Calculated properties

At the HSE06 on r2SCAN geometries level, Si on As's site at the As core of the 90° Shockley partial in AlAs (space group F-43m) (Burgers vector 1/6⟨112⟩, line along ⟨110⟩, glide plane (111), core structure: glide set, with the double-period reconstruction, one defect per 16.1 Å of line) (remark: not checked against measurements) shows a most stable charge state at the dislocation core with the Fermi level at mid-gap of -1 e, an equilibrium charge state q in the bulk for E_F = E_VBM + E_g/2 of -1 e and a 0/-1 charge-state transition energy in the bulk crystal, away from the dislocation, referenced to the bulk valence band edge of 0.29 eV.
At the G0W0@ωB97X-D3(BJ)//ωB97X-D3(BJ) level, gaseous ZnCl(NC4H8) (name: chloro(pyrrolidino)zinc) (remark: not checked against measurements) shows a binding energy of occupied level 8, counted from the highest, with levels of like energy grouped of 14.0 eV, a binding energy of occupied level 9, counted from the highest, with levels of like energy grouped of 14.9 eV, a binding energy of occupied level 10, counted from the highest, with levels of like energy grouped of 15.9 eV, a binding energy of occupied level 11, counted from the highest, with levels of like energy grouped of 16.6 eV, a binding energy of occupied level 12, counted from the highest, with levels of like energy grouped of 17.7 eV and a binding energy of occupied level 13, counted from the highest, with levels of like energy grouped of 17.8 eV.
At the r²SCAN level, an O atom (bonded to 3 Ga; to 4 Ga without the defect; 2.35 Å from the defect) at interstitial H (charge -1; as H on metal; nearest metals Ga at 1.5 Å, Ga at 2.2 Å, Ga at 2.7 Å, Ga at 2.8 Å and Ga at 2.9 Å) in amorphous Ga2O3 (remark: such values missed their lab check; a learned potential made the glass; usually not the lowest form at this charge) shows a ¹⁷O C_Q of 3.60 MHz and a quadrupolar asymmetry parameter η_Q of 0.75.
According to HSE06 on r2SCAN geometries, an O atom (bonded to 1 In and 3 Zn; 3.34 Å from the defect) at an O vacancy holding two H (charge +2; as one H on metal and a hydroxyl; the missing O was bonded to 2 In and 1 Zn; nearest metals Zn at 1.9 Å, In at 2.0 Å, In at 2.0 Å, In at 3.2 Å and Zn at 3.9 Å) in amorphous In-Zn-O with In:Zn = 1:2 (remark: such values missed their lab check; a learned potential made the glass; the sign means little, as η is near 1) has a ¹⁷O C_Q of 1.90 MHz.
According to harmonic transition-state theory on r2SCAN+rVV10//rev-vdW-DF2, the reaction H2* + I* → HI* + H* on Al-terminated Al3Ti(110) precovered with 6.4 I per nm² (1.4 nm² cell) (remark: the same calculation in rev-vdW-DF2 missed its lab check on clean surfaces' barriers; the layer has a lower arrangement that the search missed; the surface itself rearranges; may be too fast, as any rise to the separated fragments isn't counted; a reactant or product has no intact minimum) has a log10 of the reverse rate coefficient in s⁻¹ per surface site at 300 °C, for unit coverages of the reacting species of 3.9.
According to PBEsol ΔSCF on r2SCAN+rVV10 geometries, a Cl atom (bonded to Si; one of 2 alike) of intact adsorbed SiH2Cl2 on (10-10)-oriented β-Si3N4 with surface concentrations of 4.5 × 10¹⁴ NH2/cm² and 4.5 × 10¹⁴ NH/cm² (surface concentration Γ = 0.76 nm⁻²) (remark: not checked against measurements) has a Cl 2p3/2 binding energy shift relative to Cl bonded to Si in gas-phase SiH2Cl2 of -4.24 eV.
At the optB88-vdW//rev-vdW-DF2 level, the formation of AlI2* and I* from AlI3* on the Al/Sc-terminated Al3Sc(111) slab with Br preadsorbed at an areal density of 7.7 nm⁻² (1.16 nm² of surface per periodic cell) (remark: the same calculation in rev-vdW-DF2 missed its lab check on clean surfaces' barriers; it binds differently on the clean surface) shows a transition-state destabilization relative to the clean surface, both energies referenced to the gas (positive = less stable) of 3.02 eV.
According to harmonic transition-state theory on RPBE//rev-vdW-DF2, the reaction H2O* + O* → 2 OH* on Si-terminated NbSi2(10-12) precovered with 13.7 O per nm² (1.53 nm² of surface per periodic cell) (remark: the surface itself rearranges; the layer rearranges into a lower form than its reference; the layer rearranges into a higher form than its reference, and a lower one may exist; the layer has a lower arrangement that the search missed; may include a further rebuilding of the surface; the barrier may be too low, as DFT didn't follow the whole path) has a log10 of the forward rate constant in s⁻¹ at 200 °C, per site at unit coverages of 13.0, a log10 of the forward rate constant in s⁻¹ at 300 °C, per site at unit coverages of 13.0 and a log10 of the forward rate constant in s⁻¹ at 400 °C, per site at unit coverages of 12.9.